## ordered Ge<sub>0.2</sub>Si<sub>0.8</sub> in Cm, no. 8
DFT-PBEsol results
lattice constant a: 6.717 Å
lattice parameter b: 19.40 Å
c-axis lattice parameter: 3.885 Å

## ZrTiN<sub>2</sub>Cl<sub>2</sub> in Pmm2, no. 25
DFT-PBE results
remark: doubtful
hole conductivity effective mass (directional harmonic mean): 0.447 mₑ

## TiSn<sub>3</sub>Se<sub>8</sub> in P-3m1, no. 164, Vac<sub>Sn</sub><sup>0</sup> defect (site 2 of 2), 36-atom cell, from the pure elements
PET-OMAD-S (machine-learned potential) results
remark: doubtful: it includes the strain energy of another functional's geometry
formation enthalpy: 2.67 eV

## simple cubic germanium, B<sub>i</sub><sup>0</sup> defect, 32-atom cell, from the pure elements
DFT-PBE results
formation enthalpy: 1.87 eV

## Sb2S3 in R-3m
r²SCAN+rVV10 results
remark: doubtful: it includes the strain energy of another functional's geometry
E<sub>form</sub>: -0.30 eV per atom
experiment: Sb2S3 (amorphous): formation enthalpy -147 kJ/mol (298 K)

## Hf<sub>2</sub>V<sub>2</sub>GeSi in P4mm, no. 99
r²SCAN+SOC results
DOS within ~0.4 eV of E<sub>F</sub>: 0.423 states/eV per atom

## Na4BrF3 in Pm-3m
vdW-DF-cx results
elastic Debye temperature θ<sub>D</sub>: 343.4 K

## ordered Hf<sub>0.5</sub>Ti<sub>0.5</sub>Si<sub>2</sub> in Amm2, no. 38, Ti<sub>Hf</sub><sup>0</sup> defect, 30-atom cell, from the pure elements
DFT-PBEsol results
formation enthalpy: 0.09 eV

## Zr2GeSi3N8 in R3m
GLLB-SC results
m<sub>e</sub>*: 0.24 mₑ

## LaYNb2O8 in C2
SevenNet-0 (machine-learned potential) results
remark: doubtful: the reference from which the result counts may be unsound
mixing energy relative to LaNbO<sub>4</sub> and YNbO<sub>4</sub> in the C2/c structure: 11.48 meV atom⁻¹

## MgBeO2 in Cm
PBE+D3(BJ) results
remark: doubtful: it includes the strain energy of another functional's geometry
E<sub>form</sub>: -2.59 eV per atom

## ordered In<sub>0.5</sub>Al<sub>1.5</sub>O<sub>3</sub> in R3, no. 146
DFT-PBE results
c<sub>13</sub>: 99.79 GPa
c<sub>33</sub>: 341.3 GPa
c<sub>44</sub>: 95.08 GPa

## monoclinic cobalt monogermanide in C2/m, no. 12
DFT (LDA) results
remark: doubtful: it includes the strain energy of another functional's geometry
E<sub>form</sub>: -0.23 eV per atom

## akimotoite (magnesium metasilicate) in R-3, no. 148, (0001) facet, 9.1 Å film
DFT-PBE results
surface energy γ: 0.96 J m-2

## B2NP in R3m, (11-20) surface, 5.8 Å film
DFT-PBE results
IP: 5.38 eV

## ordered Zr<sub>0.75</sub>Ti<sub>0.25</sub>N in Pm-3m, no. 221, Mo<sub>Ti</sub> defect, 1 in 4
DFT-PBE results
lattice constant a: 4.527 Å
average distance from the dopant site to its 6 nearest neighbors: 2.337 Å
volumetric strain based on volume per atom: 0.026 %